Simulation summary

ScPdGa (space group Cmcm, orthorhombic) by HSE12 -> average DOS within approximately ±0.2 eV of the Fermi level 0.230 states/eV per atom
SrAg2Y (space group Fm-3m), on the lattice of SrMg2Y by DFT (LDA) -> average DOS within approximately ±0.2 eV of the Fermi level 0.860 states/eV per atom, ⟨vF⟩ 4.855 10⁵ m/s
HfZnIn (space group P6_3/mmc, hexagonal) by DFT (r2SCAN) -> average DOS within approximately ±0.2 eV of the Fermi level 0.346 states/eV per atom, directionally averaged bare plasma frequency 3.915 eV, Drude plasma frequency for light polarized in the basal plane 2.711 eV, bare c-axis plasma frequency ωp,c 5.594 eV, bulk resistivity × MFP, directional mean 20.84 10⁻¹⁶ Ω m², (ρλ)_ab 39.08 10⁻¹⁶ Ω m²
Au2Ga2P2SbAs (space group P2, monoclinic) by hybrid DFT (HSE06) -> average DOS within approximately ±0.2 eV of the Fermi level 0.254 states/eV per atom
Ti4Co3Cu (space group Pmmm, orthorhombic) by WC -> average DOS within approximately ±0.2 eV of the Fermi level 1.048 states/eV per atom, spin polarisation of the electronic states near the Fermi level 23.31 %
SrCdSi (space group P6_3/mmc, hexagonal), on the lattice of SrAgSi by SCAN -> average DOS within approximately ±0.2 eV of the Fermi level 0.288 states/eV per atom
Zr3Al (space group Pmmn, orthorhombic) by DFT-PBEsol (remark: doubtful: the average over energy may be far from the value at the Fermi level itself, and can even change the other way) -> average DOS within approximately ±0.2 eV of the Fermi level 0.891 states/eV per atom
In2Al2NSb3 (space group R3m, rhombohedral) by DFT (r2SCAN) -> average DOS within approximately ±0.2 eV of the Fermi level 0.133 states/eV per atom
ZrTiPt (space group Imma, orthorhombic) by hybrid DFT (HSE06) -> average DOS within approximately ±0.2 eV of the Fermi level 0.547 states/eV per atom
AlB2 (space group P6/mmm, hexagonal), +2.4% uniaxial strain along [11-20], other dimensions held by DFT (LDA) -> average DOS within approximately ±0.2 eV of the Fermi level 0.121 states/eV per atom, elastic strain energy 8.371 meV/atom, applied uniaxial stress (σ > 0 for tension) 13.06 GPa
Ta2VC2 (space group R-3m) by r²SCAN+D3(BJ) -> average DOS within approximately ±0.2 eV of the Fermi level 0.358 states/eV per atom
TaWMo2P4 (space group Amm2, orthorhombic) by hybrid DFT (HSE06) -> average DOS within approximately ±0.2 eV of the Fermi level 0.266 states/eV per atom
MgPd2Ga (space group Cmcm, orthorhombic) by DFT-PBEsol -> average DOS within approximately ±0.2 eV of the Fermi level 0.385 states/eV per atom, G_Hill 35.46 GPa, Hill-averaged Young's modulus 97.71 GPa, Hill-averaged Poisson ratio 0.378, polycrystalline longitudinal elastic wave velocity vl 4.576 km s⁻¹, transverse sound velocity vt of the polycrystalline aggregate 2.027 km s⁻¹
VPd2Ag (space group P4/mmm, tetragonal) by LDA+SOC -> average DOS within approximately ±0.2 eV of the Fermi level 0.853 states/eV per atom, ⟨vF⟩ 3.889 10⁵ m/s
Sr2PtAl (space group R3m, rhombohedral) by WC -> average DOS within approximately ±0.2 eV of the Fermi level 0.808 states/eV per atom, ⟨vF⟩ 4.187 10⁵ m/s
MgTiNi2 (space group Fm-3m, cubic), on the lattice of MgZrNi2 by r²SCAN-L -> average DOS within approximately ±0.2 eV of the Fermi level 0.907 states/eV per atom, ⟨vF⟩ 3.633 10⁵ m/s, largest on-site spin moment 0.005 μB
Ba2Ru2RhAuB4 (space group C222, orthorhombic) by DFT-PBEsol -> average DOS within approximately ±0.2 eV of the Fermi level 0.208 states/eV per atom, G_Hill 56.08 GPa, Hill-averaged Young's modulus 141.2 GPa, Hill-averaged Poisson ratio 0.259, polycrystalline longitudinal elastic wave velocity vl 4.690 km s⁻¹, transverse sound velocity vt of the polycrystalline aggregate 2.674 km s⁻¹
Ti2InO (space group P6_3/mmc, hexagonal) by DFT (r2SCAN) -> average DOS within approximately ±0.2 eV of the Fermi level 0.694 states/eV per atom
RuCoPbO6 (space group P312, trigonal), at 8 GPa by LDA+U -> average DOS within approximately ±0.2 eV of the Fermi level 0.605 states/eV per atom, spin polarisation of the electronic states near the Fermi level 24.22 %, largest on-site spin moment 0.641 μB
TaNbMo6 (space group P4/mmm, tetragonal) by DFT (r2SCAN) -> average DOS within approximately ±0.2 eV of the Fermi level 0.461 states/eV per atom
RuCu3 (space group Pm-3m, cubic) by hybrid DFT (HSE06) (remark: doubtful) -> average DOS within approximately ±0.2 eV of the Fermi level 0.476 states/eV per atom, ⟨vF⟩ 5.152 10⁵ m/s
Sr2Pd2Ag (space group Immm, orthorhombic), +0.75% shear strain between [010] and [100] by hybrid DFT (HSE06) -> average DOS within approximately ±0.2 eV of the Fermi level 0.270 states/eV per atom, elastic strain energy 0.146 meV/atom, shear stress σs 0.251 GPa
Hf2NiAu (space group P4mm, tetragonal), on the lattice of Ti2NiAu by revTPSS -> average DOS within approximately ±0.2 eV of the Fermi level 0.524 states/eV per atom, ⟨vF⟩ 4.377 10⁵ m/s
ScZr2N3 (space group P-3m1, trigonal), on the lattice of YZr2N3 by optB86b-vdW+U -> average DOS within approximately ±0.2 eV of the Fermi level 0.296 states/eV per atom
In2BNP2 (space group Cm, monoclinic), on the lattice of Ga2BNP2 by rVV10 -> average DOS within approximately ±0.2 eV of the Fermi level 0.053 states/eV per atom
Nb (space group Fddd, orthorhombic), +0.75% biaxial strain in the (010) plane by DFT (r2SCAN) -> average DOS within approximately ±0.2 eV of the Fermi level 1.081 states/eV per atom, ⟨vF⟩ 5.650 10⁵ m/s, elastic strain energy 1.041 meV/atom, mean in-plane stress σ∥ (positive = tensile) 1.337 GPa
CrB-type YGe, +0.8% biaxial strain in the (001) plane by HSEsol -> average DOS within approximately ±0.2 eV of the Fermi level 0.380 states/eV per atom, ⟨vF⟩ 5.849 10⁵ m/s, elastic strain energy 1.897 meV/atom, mean in-plane stress σ∥ (positive = tensile) 1.577 GPa
Bi3InO (space group Pm-3m, cubic) by DFT (LDA) -> average DOS within approximately ±0.2 eV of the Fermi level 0.684 states/eV per atom
RuB (space group P-6m2), -1% biaxial strain in the (10-10) plane by hybrid DFT (HSE06) -> average DOS within approximately ±0.2 eV of the Fermi level 0.200 states/eV per atom, ⟨vF⟩ 8.870 10⁵ m/s, elastic strain energy 4.803 meV/atom, mean in-plane stress σ∥ (positive = tensile) -7.859 GPa
NbAuAl (space group P6_3/mmc, hexagonal) by MS2 -> average DOS within approximately ±0.2 eV of the Fermi level 0.653 states/eV per atom
Ag2HgPbTe4 (space group I-42m, tetragonal) by PBEsol+SOC -> average DOS within approximately ±0.2 eV of the Fermi level 0.246 states/eV per atom
Nb4InC2Te (space group P-6m2, hexagonal) by DFT (r2SCAN) -> average DOS within approximately ±0.2 eV of the Fermi level 0.486 states/eV per atom